DFT results

Within r2SCAN+rVV10 shifted to the HSE06 gap, monoclinic C4H7O2N (P21, #4) is found to have an onset of direct absorption at 1 per μm of 6.75 eV, a calculated onset above band gap of 0.24 eV, an onset of direct absorption at 10 per μm of 7.40 eV, a direct absorption at 589 nm of 0.00 per μm and an efficiency of an ideal solar cell 0.5 μm thick by direct absorption of 0.0 %.

Within r2SCAN shifted to the HSE06 gap, alpha-hafnium oxyphosphate is found to have an onset of direct absorption at 1 per μm of 7.06 eV, a calculated onset above band gap of 0.28 eV, an onset of direct absorption at 10 per μm of 7.21 eV, a direct absorption at 589 nm of 0.00 per μm and an efficiency of an ideal solar cell 0.5 μm thick by direct absorption of 0.0 %.

Within r2SCAN shifted to the HSE06 gap, RaTi(BO3)2 (R-3m) is found to have an onset of direct absorption at 1 per μm of 4.50 eV, a calculated onset above band gap of 0.62 eV, an onset of direct absorption at 10 per μm of 4.78 eV, a direct absorption at 589 nm of 0.00 per μm and an efficiency of an ideal solar cell 0.5 μm thick by direct absorption of 0.0 %.

Within r2SCAN+rVV10 shifted to the HSE06 gap, monoclinic C13H12O4 (P21, #4) is found to have an onset of direct absorption at 1 per μm of 4.03 eV, a calculated onset above band gap of 0.25 eV, an onset of direct absorption at 10 per μm of 4.83 eV, a direct absorption at 589 nm of 0.00 per μm and an efficiency of an ideal solar cell 0.5 μm thick by direct absorption of 0.0 %.

Within r2SCAN+rVV10 shifted to the HSE06 gap, K3IrCl6 (P21/c) is found to have an onset of direct absorption at 1 per μm of 3.72 eV, a calculated onset above band gap of 0.15 eV, an onset of direct absorption at 10 per μm of 4.12 eV, a direct absorption at 589 nm of 0.00 per μm and an efficiency of an ideal solar cell 0.5 μm thick by direct absorption of 0.5 %.

Within r2SCAN+rVV10 shifted to the HSE06 gap, KCdPS4 (P21/m) is found to have an onset of direct absorption at 1 per μm of 3.24 eV, a calculated onset above band gap of 0.14 eV, an onset of direct absorption at 10 per μm of 4.05 eV, a direct absorption at 589 nm of 0.00 per μm and an efficiency of an ideal solar cell 0.5 μm thick by direct absorption of 2.2 %.

Within r2SCAN shifted to the HSE06 gap+SOC, monoclinic CaPbBr4 (P2/m, #10) is found to have an onset of direct absorption at 1 per μm of 3.63 eV, a calculated onset above band gap of 0.10 eV, an onset of direct absorption at 10 per μm of 3.81 eV, a direct absorption at 589 nm of 0.00 per μm and an efficiency of an ideal solar cell 0.5 μm thick by direct absorption of 0.7 %.

Within r2SCAN shifted to the HSE06 gap, LuMoO4Br (P-1) is found to have an onset of direct absorption at 1 per μm of 3.85 eV, a calculated onset above band gap of 0.83 eV, an onset of direct absorption at 10 per μm of 4.33 eV, a direct absorption at 589 nm of 0.00 per μm and an efficiency of an ideal solar cell 0.5 μm thick by direct absorption of 0.5 %.

Within r2SCAN+rVV10 shifted to the HSE06 gap, monoclinic Fr3K2H5 (C2/m, #12) is found to have an onset of direct absorption at 1 per μm of 3.15 eV, a calculated onset above band gap of 0.08 eV, an onset of direct absorption at 10 per μm of 3.65 eV, a direct absorption at 589 nm of 0.00 per μm and an efficiency of an ideal solar cell 0.5 μm thick by direct absorption of 3.3 %.

Within r2SCAN shifted to the HSE06 gap, LuOF (P21/c) is found to have an onset of direct absorption at 1 per μm of 6.61 eV, a calculated onset above band gap of 0.17 eV, an onset of direct absorption at 10 per μm of 7.58 eV, a direct absorption at 589 nm of 0.00 per μm and an efficiency of an ideal solar cell 0.5 μm thick by direct absorption of 0.0 %.

trigonal CsTmSnCl6 (P312, #149) was studied in r2SCAN+rVV10 shifted to the HSE06 gap (remark: 4f levels left out), where its onset of direct absorption at 1 per μm equals 4.90 eV, its calculated onset above band gap equals 0.10 eV, its onset of direct absorption at 10 per μm equals 4.95 eV, its direct absorption at 589 nm equals 0.00 per μm and its efficiency of an ideal solar cell 0.5 μm thick by direct absorption equals 0.0 %.

Within r2SCAN shifted to the HSE06 gap, LiBaEuO3 (Cmcm) is found to have an onset of direct absorption at 1 per μm of 3.67 eV, a calculated onset above band gap of 0.33 eV, an onset of direct absorption at 10 per μm of 3.82 eV, a direct absorption at 589 nm of 0.00 per μm and an efficiency of an ideal solar cell 0.5 μm thick by direct absorption of 0.6 %.

C30H35N3O4 (P1) was studied in r2SCAN+rVV10 shifted to the HSE06 gap, where its onset of direct absorption at 1 per μm equals 4.42 eV, its calculated onset above band gap equals 0.03 eV, its onset of direct absorption at 10 per μm equals 4.48 eV, its direct absorption at 589 nm equals 0.00 per μm and its efficiency of an ideal solar cell 0.5 μm thick by direct absorption equals 0.0 %.

C4H4Al2Br6N2 (P21/c) was studied in r2SCAN+rVV10 shifted to the HSE06 gap, where its onset of direct absorption at 1 per μm equals 3.13 eV, its calculated onset above band gap equals 0.09 eV, its onset of direct absorption at 10 per μm equals 3.50 eV, its direct absorption at 589 nm equals 0.00 per μm and its efficiency of an ideal solar cell 0.5 μm thick by direct absorption equals 3.2 %.

Within r2SCAN+rVV10 shifted to the HSE06 gap, monoclinic C4H4ClN3 (P21/c, #14) is found to have an onset of direct absorption at 1 per μm of 4.70 eV, a calculated onset above band gap of 0.09 eV, an onset of direct absorption at 10 per μm of 4.75 eV, a direct absorption at 589 nm of 0.00 per μm and an efficiency of an ideal solar cell 0.5 μm thick by direct absorption of 0.0 %.

monoclinic Yb2Te4O11 (C2/c, #15) was studied in r2SCAN shifted to the HSE06 gap, where its onset of direct absorption at 1 per μm equals 3.89 eV, its calculated onset above band gap equals 0.02 eV, its onset of direct absorption at 10 per μm equals 3.99 eV, its direct absorption at 589 nm equals 0.00 per μm and its efficiency of an ideal solar cell 0.5 μm thick by direct absorption equals 0.1 %.

Within r2SCAN+rVV10 shifted to the HSE06 gap, triclinic C28H22N2O18Sm2 (P-1, #2) (remark: 4f levels left out) is found to have an onset of direct absorption at 1 per μm of 4.10 eV, a calculated onset above band gap of 0.04 eV, an onset of direct absorption at 10 per μm of 4.11 eV, a direct absorption at 589 nm of 0.00 per μm and an efficiency of an ideal solar cell 0.5 μm thick by direct absorption of 0.0 %.

Within r2SCAN+rVV10 shifted to the HSE06 gap, monoclinic FrK4H5 (C2/m, #12) is found to have an onset of direct absorption at 1 per μm of 3.82 eV, a calculated onset above band gap of 0.09 eV, an onset of direct absorption at 10 per μm of 4.07 eV, a direct absorption at 589 nm of 0.00 per μm and an efficiency of an ideal solar cell 0.5 μm thick by direct absorption of 0.2 %.

Within r2SCAN+rVV10 shifted to the HSE06 gap, trigonal Cs3Pb2CdCl9 (P-3m1, #164) is found to have an onset of direct absorption at 1 per μm of 3.81 eV, a calculated onset above band gap of 0.21 eV, an onset of direct absorption at 10 per μm of 3.99 eV, a direct absorption at 589 nm of 0.00 per μm and an efficiency of an ideal solar cell 0.5 μm thick by direct absorption of 0.2 %.

triclinic C24H24O18Yb2 (P-1, #2) was studied in r2SCAN+rVV10 shifted to the HSE06 gap, where its onset of direct absorption at 1 per μm equals 3.99 eV, its calculated onset above band gap equals 0.20 eV, its onset of direct absorption at 10 per μm equals 6.74 eV, its direct absorption at 589 nm equals 0.00 per μm and its efficiency of an ideal solar cell 0.5 μm thick by direct absorption equals 0.0 %.

monoclinic CdGaCl5 (C2/c, #15) was studied in r2SCAN+rVV10 shifted to the HSE06 gap, where its onset of direct absorption at 1 per μm equals 4.46 eV, its calculated onset above band gap equals 0.34 eV, its onset of direct absorption at 10 per μm equals 5.44 eV, its direct absorption at 589 nm equals 0.00 per μm and its efficiency of an ideal solar cell 0.5 μm thick by direct absorption equals 0.0 %.

Within r2SCAN+rVV10 shifted to the HSE06 gap, monoclinic Rb2LaDySe4 (P2/m, #10) (remark: 4f levels left out) is found to have an onset of direct absorption at 1 per μm of 3.22 eV, a calculated onset above band gap of 0.42 eV, an onset of direct absorption at 10 per μm of 3.45 eV, a direct absorption at 589 nm of 0.00 per μm and an efficiency of an ideal solar cell 0.5 μm thick by direct absorption of 2.4 %.

orthorhombic FeAlO2Cl2 (Pmm2, #25) was studied in r2SCAN+U+rVV10 shifted to the HSE06 gap, where its onset of direct absorption at 1 per μm equals 3.42 eV, its calculated onset above band gap equals 0.49 eV, its onset of direct absorption at 10 per μm equals 3.58 eV, its direct absorption at 589 nm equals 0.00 per μm and its efficiency of an ideal solar cell 0.5 μm thick by direct absorption equals 1.5 %.

trigonal Ba3ZnGe2O8 (P-3m1, #164) was studied in r2SCAN shifted to the HSE06 gap, where its onset of direct absorption at 1 per μm equals 5.32 eV, its calculated onset above band gap equals 0.17 eV, its onset of direct absorption at 10 per μm equals 5.94 eV, its direct absorption at 589 nm equals 0.00 per μm and its efficiency of an ideal solar cell 0.5 μm thick by direct absorption equals 0.0 %.

Within r2SCAN+rVV10 shifted to the HSE06 gap, monoclinic C2H10Li2N2O8S2 (C2/c, #15) is found to have an onset of direct absorption at 1 per μm of 8.37 eV, a calculated onset above band gap of 0.56 eV, an onset of direct absorption at 10 per μm of 9.53 eV, a direct absorption at 589 nm of 0.00 per μm and an efficiency of an ideal solar cell 0.5 μm thick by direct absorption of 0.0 %.

19H-carborundum was studied in r2SCAN shifted to the HSE06 gap, where its onset of direct absorption at 1 per μm equals 4.78 eV, its calculated onset above band gap equals 1.91 eV, its onset of direct absorption at 10 per μm equals 5.34 eV, its direct absorption at 589 nm equals 0.00 per μm and its efficiency of an ideal solar cell 0.5 μm thick by direct absorption equals 0.0 %.

Na4PbCl6 (Cmcm) was studied in r2SCAN shifted to the HSE06 gap, where its onset of direct absorption at 1 per μm equals 5.38 eV, its calculated onset above band gap equals 0.15 eV, its onset of direct absorption at 10 per μm equals 5.42 eV, its direct absorption at 589 nm equals 0.00 per μm and its efficiency of an ideal solar cell 0.5 μm thick by direct absorption equals 0.0 %.

Within r2SCAN shifted to the HSE06 gap, orthorhombic K2BO2(OH) (Pnma, #62) is found to have an onset of direct absorption at 1 per μm of 6.08 eV, a calculated onset above band gap of 0.78 eV, an onset of direct absorption at 10 per μm of 8.22 eV, a direct absorption at 589 nm of 0.00 per μm and an efficiency of an ideal solar cell 0.5 μm thick by direct absorption of 0.0 %.

Within r2SCAN+rVV10 shifted to the HSE06 gap, monoclinic H2SeBr6 (C2/c, #15) is found to have an onset of direct absorption at 1 per μm of 3.11 eV, a calculated onset above band gap of 0.11 eV, an onset of direct absorption at 10 per μm of 3.19 eV, a direct absorption at 589 nm of 0.00 per μm and an efficiency of an ideal solar cell 0.5 μm thick by direct absorption of 3.3 %.

Within r2SCAN+U shifted to the HSE06 gap, triclinic Ba2Co(AsO4)2 (P-1, #2) is found to have an onset of direct absorption at 1 per μm of 5.63 eV, a calculated onset above band gap of 0.93 eV, an onset of direct absorption at 10 per μm of 6.53 eV, a direct absorption at 589 nm of 0.00 per μm and an efficiency of an ideal solar cell 0.5 μm thick by direct absorption of 0.0 %.

Within r2SCAN+U shifted to the HSE06 gap, Rb2TlCo2F7 (Imm2) is found to have an onset of direct absorption at 1 per μm of 5.98 eV, a calculated onset above band gap of 0.88 eV, an onset of direct absorption at 10 per μm of 6.33 eV, a direct absorption at 589 nm of 0.00 per μm and an efficiency of an ideal solar cell 0.5 μm thick by direct absorption of 0.0 %.

Within r2SCAN shifted to the HSE06 gap+SOC, monoclinic BiInGeO5 (C2/c, #15) is found to have an onset of direct absorption at 1 per μm of 3.75 eV, a calculated onset above band gap of 0.14 eV, an onset of direct absorption at 10 per μm of 4.01 eV, a direct absorption at 589 nm of 0.00 per μm and an efficiency of an ideal solar cell 0.5 μm thick by direct absorption of 0.5 %.